Calculated properties

* InGaZnO4 (P2/m), vacancy of Ga next to a vacancy of O, with its cations ordered, on the O site with 2 Ga + 2 Zn neighbours at a mean 1.99 Å, net spin 1 μB at charge +2 and 2 μB at charge +1, in a metastable form at charge +2: DD-r2SCAN (remark: may be a broken-symmetry spin state; one charge is never the lowest (negative U); the carrier's state changes on the way, so the curve is extrapolated; from an extrapolated curve; such barriers missed their lab check, and real ones can be far lower) classical thermal barrier for electron capture from the 1D configuration-coordinate model, starting charge state +2 0.77 eV
* bixbyite In2O3, titanium–silicon complex (TiIn–SiIn), charge +2, C1 symmetry, local vibrational mode: the highest of 5 found about its light atoms, mainly a stretch of O-Si: PBEsol at r2SCAN's lattice (remark: its lab check passed, but had no case like this) harmonic frequency ω 757 cm^-1
* interstitial H at the coincidence interface of Si-terminated NiSi2(111) with O-terminated α-quartz SiO2(0001), most stable interstitial site, one solute atom per 0.88 nm², matched at 7:4 surface cells, rotated by 19.1°, SiO2 strained by 2.4% and 2.4%: r2SCAN meta-GGA (remark: not checked against measurements; an idealized interface, with no sites tried inside the SiO2; the partner has distorted) segregation energy relative to an interstitial site in bulk NiSi2 (negative = favourable) -2.06 eV
* otherwise clean Si0.25Ge0.75(001)-2×1, loss peak (mostly the Si-H stretch of SiH bonded to three Ge) in the infrared difference spectrum (after less before, reacting groups only, field normal to the surface, 20 cm-1 line width) of the step H* + H* → H2(g) (at neighbouring atoms of two dimers in one row (Si-H and Si-H)), 2.5 nm² cell: r2SCAN+rVV10 (remark: not checked against measurements; the product may have lower forms) decrease in IR intensity per cell (single-line equivalent, matched by peak height) 17 km/mol
* hydroxylated monoclinic HfO2(-111), with 2.3 terminal OH and 2.3 bridging OH per nm², band of the C-C stretch of CH2 bonded to C and Si (mixed with the rock of CH3 bonded to C; wag of CH2 bonded to C and Si; the higher in wavenumber of 2 such; one mode per cell) at the reacting site after the step O-H* + Si(nPr)Cl3 → O-Si(nPr)Cl2* + HCl, 1.3 nm² cell: r2SCAN+rVV10 (remark: not checked against measurements; the product may have lower forms) IR intensity per cell with the field normal to the surface 7.1 km/mol
* (10-14) twin grain boundary in WC-structured TaN: r2SCAN + Landauer transport (remark: this method missed its lab check on pure metals' clean boundaries; a lower structure may exist; sensitive to the cell, as the crystal has few channels) resistance–area product (RA) 292 fΩ m², ⟨R⟩, average electron reflection probability 87.6 %, conductance per area from the Landauer formula 0.003001 ×10¹⁵ S/m²
* pre-reaction complex of the gas-phase protolysis RhCl3 + (CH3)3CNH2 → Rh((CH3)3CNH)Cl2 + HCl, singlet: PBE0-D3(BJ)//ωB97X-D3(BJ) (remark: not checked against measurements; a ground state's spin is unsure) 298 K enthalpy referenced to the isolated reactants -182.4 kJ/mol
* unfunctionalized GaN(10-10), ordered monolayer of the phosphonic acid C11H25O3P (R-PO(OH)2 → RPO3H* + H*, R = undecyl, H* on a surface anion), 2.43 molecules per nm², 2 per cell: rev-vdW-DF2 (remark: this kind of calculation missed its lab check; such changes were mostly too negative; protons moved, so the layer isn't quite the equation's product) vacuum level shift ΔE_vac on coating, excluding band bending 0.52 eV
* amorphous multicomponent oxide with In, Ga and Zn cations in a mole ratio of 1:3:6, In atom (neighbours O at 2.04, 2.08, 2.17, 2.20 and 2.25 Å; nearest metal Ga at 3.11 Å; 2.75 Å from the defect) at an O vacancy holding one H (charge 0; as H on metal; the missing O was bonded to 1 In, 2 Ga and 1 Zn; nearest metals Zn at 1.7 Å, Ga at 1.9 Å, Ga at 2.3 Å, In at 2.7 Å and Ga at 3.2 Å): HSE06 on r2SCAN geometries (remark: not checked against measurements; a learned potential made the glass; it may ionize in a larger cell; this method's Ga and In couplings were 30 to 70% too small in two measured radicals; the isotropic part lacks core polarization; this form is never the stable one in HSE06) isotropic hyperfine interaction with the indium-115 nucleus 191 MHz, smallest-magnitude principal value of the ¹¹⁵In hyperfine tensor 189 MHz, A_mid(¹¹⁵In) (hyperfine principal value of intermediate magnitude) 190 MHz, ¹¹⁵In A-tensor principal value (largest by absolute value) 194 MHz
* AuAl2 (Fm-3m), free-standing 1.06 nm thick (110) film, 5 atomic layers, 300 K, current along [1-10]: r2SCAN meta-GGA (remark: not checked against measurements) conductance per unit width in the ballistic limit (Fermi energy shifted by -0.2 eV) 10.1 G₀/nm, conductance per unit width in the ballistic limit (Fermi energy shifted by -0.1 eV) 9.94 G₀/nm, conductance per unit width in the ballistic limit (Fermi energy shifted by +0.1 eV) 8.45 G₀/nm, conductance per unit width in the ballistic limit (Fermi energy shifted by +0.2 eV) 8.11 G₀/nm
* diamond-cubic Ge (Fd-3m), silicon–gallium complex (SiGe–GaGe), at the measured lattice, charge -1, atom: Ge with 1 Ga at 2.43 Å and 3 Ge at 2.44 to 2.45 Å, 2.4 Å from the defect: HSE06 ΔSCF on r2SCAN geometries (remark: such values missed their lab check; one k-point can split like atoms by about 0.3 eV) Ge 2p BE shift vs. pristine crystal -0.53 eV
* second transition state in the aqueous oxidation of the Si-H bond of Si(SiH3)F2-H (a cluster model of silicon) by H2O2 with NH3, 3 further explicit waters, etchant at 1 mol/L, its parts already together, multistep oxidation; at this point: H-O forms, Si-H breaks, O-O breaks and H transfer: B3LYP-D4/C-PCM Si(central)–H(leaving) bond length 1.611 angstrom, imaginary frequency (absolute value) 672 cm^-1
* alpha-Al2O3 (R-3c), germanium–germanium complex (GeAl–GeAl), charge -1, spin 1/2, about C1 symmetry: DD-PBE0 on HSE06 geometries (remark: this charge is never the stable one) total spin population on the Al atoms 0.01 electrons, total spin population on the Ge atoms 0.41 electrons, total spin population on the O atoms 0.58 electrons
* Al3Zr (I4/mmm), free-standing [110] NW (diameter 0.56 nm), D023 structure, 8 atoms per repeat, as Al6Zr2: RPBE on rescaled r2SCAN geometries (remark: partly reconstructed from the ideal cut) max. site magnetic moment 0.32 μB, lowest site magnetic moment (largest moment taken as positive) -0.01 μB, summed site magnetic moments Σm_i per 8-atom cell 0.66 μB
* α-cristobalite SiO2(101) slab with 4.9 single Si–OH groups per square nanometer of surface, reaction Y-O-H* + InMe3 → Y-O-InMe2* + CH4 (next cycle's ligand exchange; following O-H* + YCp3 → O-Y(C5H5)2* + CpH and then O-Y(C5H5)2* + H2O → O-Y(C5H5)(OH)* + CpH and then O-Y(C5H5)(OH)* + H2O → O-Y(OH)2* + CpH; the grafted Y is bonded to three O and one OH of the surface), 1.63 nm² cell: transition-state theory on r2SCAN+rVV10 (remark: this method missed its lab check on barriers; a surface group had already gained or lost an atom, unlike in the equation; the reference surface relaxed to a lower form; the starting fragment isn't quite the equation's) lg(r/s⁻¹) per vacant site for reaction from the gas phase at 200 °C and 1 Torr 0.9, lg(r/s⁻¹) per vacant site for reaction from the gas phase at 300 °C and 1 Torr 0.7, lg(r/s⁻¹) per vacant site for reaction from the gas phase at 400 °C and 1 Torr 0.5, base-10 logarithm of the forward reaction rate constant (s⁻¹) from the adsorbed complex at 100 °C -2.1, base-10 logarithm of the forward reaction rate constant (s⁻¹) from the adsorbed complex at 200 °C 1.1, base-10 logarithm of the forward reaction rate constant (s⁻¹) from the adsorbed complex at 300 °C 3.2
* aqueous conversion of [Sc(C6H4O2)(OH)(H2O)3] (distorted octahedral, singlet, ligand bound by 2 phenolic O) to [Sc(C6H4O2)(OH)(H2O)4] (pentagonal bipyramidal, singlet, ligand bound by 2 phenolic O), balanced by liquid water; ligand, in any protonation state: catecholate: PBE0-D3(BJ)/SMD//B3LYP-D4 with no outer waters (remark: not checked against measurements) ΔG⦵ at 25 °C 18.3 kJ/mol
* C_i near the Al2O3/4H-SiC(0001) interface, 3.1 Å into the amorphous Al2O3 from interface 1, the Si face, (0001), of 4H-SiC against Al2O3, bonded to 1 Al + 2 O at charge +2, bonded to 4 Al at charge -4: HISS (remark: one site in one model; shallow levels aren't counted; includes a wider rearrangement of the stack; the defect moves or rebonds away from this site; its depth differs with its charge) stable charge state q at EF = EV (4H-SiC) 2 e, stable charge q for a Fermi energy at the 4H-SiC conduction-band edge -4 e
* decomposition of surface-bound IrCl(CO)3 to surface-bound Ir(CO)3 and Cl on Ir(111) with 15.5 coadsorbed Zn atoms per nm², 1.03 nm² cell: rev-vdW-DF2 (remark: this method missed its lab check on clean surfaces' barriers; DFT didn't follow the whole path; it binds differently on the clean surface) coverage-induced shift of the transition-state energy from its clean-surface value, both relative to the gas phase 1.99 eV
* t-phase ZrO2 (space group P42/nmc) with 6.25 cation% Y and 6.25 cation% V, stress-free, one quasi-random Zr28Y2V2O64 cell: HSE06 on r2SCAN+rVV10 geometries (remark: the same calculation in r2SCAN+rVV10 missed its lab check) relative energy with respect to the ferroelectric Pca2_1 phase -33.5 meV per formula unit
* amorphous multicomponent oxide with In, Ga and Zn cations in a mole ratio of 3:2:1, O atom (bonded to 2 In and 1 Ga; 3.67 Å from the defect) at an O vacancy (charge 0; the missing O was bonded to 2 In and 1 Ga; nearest metals In at 1.5 Å, In at 1.8 Å, Ga at 2.2 Å, In at 3.6 Å and Ga at 3.7 Å): HSE06 on r2SCAN geometries (remark: such values missed their lab check; a learned potential made the glass; the structure isn't a minimum in HSE06; the sign means little, as η is near 1) ¹⁷O quadrupole coupling constant (C_Q) -3.38 MHz
* amorphous In-Ga-Zn oxide (In:Ga:Zn = 2:1:1), O atom (bonded to 2 Ga and 2 Zn; to 1 In and 2 Ga without the defect; 2.35 Å from the defect) at interstitial H (charge -1; as H on metal; nearest metals In at 1.8 Å, Ga at 1.9 Å, Ga at 2.7 Å, Ga at 3.2 Å and In at 3.2 Å): r2SCAN meta-GGA (remark: not checked against measurements; a learned potential made the glass; the structure isn't a minimum in HSE06; usually not the lowest form at this charge; includes a lasting rearrangement of the glass; without the cell's charged background, about 0.2 eV higher per unit of positive charge; with the core hole its sign may differ) O 1s XPS binding energy shift (initial-state approximation) referenced to the mean of all O sites in the defect-free film 0.29 eV, initial-state chemical shift of the O 1s XPS binding energy from the same atom's defect-free value 0.04 eV
* 6-fold site of α-AlF3(01-12), reaction Al* + F* + HI(g) → AlI* + HF(g) at a top Al atom (originally bonded to 6 F), 1.92 nm² cell: RPBE//r2SCAN+rVV10 (remark: not checked against measurements) energy change on ligand uptake 0.65 eV
* La-substituted polar orthorhombic Hf0.5Zr0.5O2 with La on 6.25% of cation sites, having compensating vacancies on 1.56% and uncompensated vacancies on 1.56% of its O sites, stress-free, one quasi-random Hf15Zr15La2O62 cell, uniform polarization reversal with the polar and spacer layers swapping roles: DFT-LDA (remark: not checked against measurements) barrier height for polarization switching 56.5 meV per formula unit, total energy change on polarization reversal with the dopant configuration frozen 37.4 meV per formula unit, spontaneous polarization Ps (half the switched charge along c) 50.2 μC cm⁻²
* amorphous Ga-Zn oxide (Ga:Zn = 1:2), O atom (bonded to 1 Ga and 2 Zn; 2.96 Å from the defect) at interstitial H (charge -1; as H on metal; nearest metals Zn at 1.6 Å, Zn at 1.7 Å, Ga at 2.7 Å, Zn at 3.0 Å and Ga at 3.5 Å): r2SCAN meta-GGA (remark: not checked against measurements; a learned potential made the glass; usually not the lowest form at this charge; includes a lasting rearrangement of the glass; without the cell's charged background, about 0.2 eV higher per unit of positive charge; with the core hole its sign may differ) O 1s XPS binding energy shift (initial-state approximation) referenced to the mean of all O sites in the defect-free film -0.19 eV, initial-state chemical shift of the O 1s XPS binding energy from the same atom's defect-free value -0.15 eV
* w-AlN, magnesium–hafnium complex (MgAl–HfAl), charge +1, spin 1/2, about Cs symmetry, nucleus: N with 4 Al at 1.89 to 1.90 Å, 2.89 Å from the atom with the most spin, mean of 2 alike: DD-PBE0 on HSE06 geometries a_iso(¹⁴N) 2.47 MHz, nitrogen-14 anisotropic hyperfine parameter (A∥ − a)/2 3.34 MHz, ¹⁴N quadrupole coupling constant e²qQ/h 0.40 MHz, net spin within the atom's Voronoi cell 0.059 electrons
* clean rutile TiO2(110), ordered monolayer of the carboxylic acid C19H38O2 (R-COOH → RCOO* + H*, R = octadecyl, H* on a surface anion), 5.23 molecules per nm², 2 per cell: BEEF-vdW on rev-vdW-DF2 geometries (remark: this kind of calculation missed its lab check; sensitive to the slab's thickness; such changes were mostly too negative; not every molecule is bonded to the surface; protons moved, so the layer isn't quite the equation's product) vacuum level shift ΔE_vac on coating, excluding band bending -2.01 eV
* unfunctionalized MgO(100), ordered monolayer of the thiol C4H10S (R-SH → RS* + H*, R = butyl, H* on a surface anion), 4.55 molecules per nm², 2 per cell: BEEF-vdW on rev-vdW-DF2 geometries (remark: not checked against measurements; protons moved, so the layer isn't quite the equation's product) SAM formation energy per molecule vs the unfunctionalized surface and gas-phase precursor (negative if exothermic) -0.56 eV
* amorphous In-Ga oxide (In:Ga = 3:1), O atom (bonded to 2 In and 2 Ga at 1.89 to 2.32 Å), defect-free, quenched sample 6: r2SCAN with semicore states (remark: such values missed their lab check; a learned potential made the glass; the sign means little, as η is near 1) ¹⁷O quadrupole coupling constant (C_Q) -2.23 MHz
* transition state of the gas-phase protolysis Nb(N(CH3)2)5 + N2H4 → Nb(N(CH3)2)4(NH2NH) + HN(CH3)2, singlet path: ωB97X-D3(BJ) d(H–N) of the forming bond 1.30 angstrom, Mayer bond order of the forming H-N bond 0.44
* zincite (ZnO), silicon–copper complex (SiZn–CuZn), charge +1, C1 symmetry, local vibrational mode: the 2nd highest of 6: HSE06 at r2SCAN's lattice (remark: its lab check passed, but had no case like this) harmonic frequency ω 835 cm^-1
* BH2N(C(CH3)(NCH(CH3)2))(CH(CH3)2)* → BHN(C(CH3)(NCH(CH3)2))(CH(CH3)2)* + H* on Co(0001): harmonic transition-state theory on optB88-vdW//rev-vdW-DF2 (remark: the same calculation in rev-vdW-DF2 missed its lab check on barriers; a lower, chelated state may have been missed) log₁₀ of the forward rate constant kf (s⁻¹) at 200 °C 8.0, log₁₀ of the forward rate constant kf (s⁻¹) at 300 °C 8.8, log₁₀ of the forward rate constant kf (s⁻¹) at 400 °C 9.3
* solid C20H44Cl2N4Si2 (SMILES CC(C)(C)N1CCN(C(C)(C)C)[Si]1(Cl)[Si]1(Cl)N(C(C)(C)C)CCN1C(C)(C)C), molecular crystal, space group P21/c, 4 formula units per primitive cell: r2SCAN+rVV10//rev-vdW-DF2 (remark: the same calculation in rev-vdW-DF2 missed its lab check on differences between like compounds) electronic sublimation energy (no vibrational corrections) 147.3 kJ/mol, enthalpy of sublimation at 298 K, estimated as the static sublimation energy minus 2RT 142.4 kJ/mol